Within r2SCAN+U, La₃AgMn₄O₁₂ [P2] is found to have a density of 6.78 g/cm³.
Within r2SCAN+rVV10, PdGeS₃ [C2/m] is found to have an electrons per atom (filled shells, Pd 4d) of 8.9, a band centre from the valence band top (filled shells, Pd 4d) of -2.39 eV, an electrons per atom (filled shells, Ge 4s) of 1.2, a band centre from the valence band top (filled shells, Ge 4s) of -10.19 eV, an electrons per atom (filled shells, Ge 4p) of 2.2 and an electrons per atom (filled shells, S 3p) of 4.4.
HfPt8 [I4/mmm] was studied in r²SCAN, where its calculated band gap equals 0.00 eV.
MnTi₅N₆ [C2/m] was studied in r²SCAN, where its mean Bader basin volume (Mn) equals 8.4 Å³, its mean Bader basin volume (Ti) equals 7.6 Å³ and its mean Bader basin volume (N) equals 11.4 Å³.